First-principles data

We ran DFT-r2SCAN on Ba2O in P3m1, #156 and found that its density is 4.71 g/cm³, its cohesive energy is 4.01 eV/atom and its states at Fermi level is 0.512 per eV per atom. When Sn3Sb4 in P-43m, #215 is calculated with r2SCAN+rVV10, the bulk modulus is 35 GPa. We ran DFT-r2SCAN on Ru4CoMnTa2 in P4/mmm, #123 and found that its largest atomic moment is 3.72 μB, its magnetisation is 0.69 T, its size of the spin polarisation at Fermi level is 48 % and its lead of parallel spins over the best other order is 13 meV per magnetic atom. When GaFeGe2 in Cmcm, #63 is calculated with DFT-r2SCAN, the formation energy is 0.01 eV per atom. When NO6Zr2PF6 in I41md, #109 is calculated with DFT-HSE06, the calculated band gap is 4.14 eV. When TaRuK2O6 in Cmmm, #65 is calculated with DFT-r2SCAN, the volume is 12.2 Å³ per atom. When W2Cr2N3 in P-3m1, #164 is calculated with DFT-r2SCAN, the bulk modulus is 311 GPa. When CoRhBi in I-4m2 is calculated with r2SCAN+rVV10, the net magnetic moment is 0.00 μB per atom. We ran DFT-r2SCAN on the (0001) surface of BaIn2Ge6As2 in P-3m1 and found that its surface energy is 0.86 J/m². We ran r2SCAN+U on LaNiInRuO6 in P2/c and found that its net magnetic moment is 0.00 μB per atom. When TaZn2Y2N5 in P21/m, #11 is calculated with r2SCAN+rVV10, the net magnetic moment is 0.00 μB per atom. We ran AMSET (on r2SCAN's bands) on MgZn4Te4Se in R3m (light: 520, lifetime: 1, gap: HSE06, bands: semilocal) and found that its mobility of electrons in the cell is 526.1 cm²/(V s) and its mobility of holes in the cell is 111.2 cm²/(V s). When YSe2F in P21/c, #14 is calculated with r2SCAN+rVV10, the calculated least direct gap is 1.84 eV. We ran DFT-r2SCAN on AlNiTcCrV2B4 in Pmm2, #25 and found that its density is 6.57 g/cm³, its energy above competing phases is 56 meV/atom, its cohesive energy is 5.83 eV/atom and its states at Fermi level is 0.54 per eV per atom. We ran r2SCAN+U on TiNaK2F6 in Immm, #71 (remark: the magnetic order is undecided) and found that its net magnetic moment is 0.10 μB per atom. When PaNiAg4 in Cmcm is calculated with DFT-r2SCAN, the net magnetic moment is 0.00 μB per atom.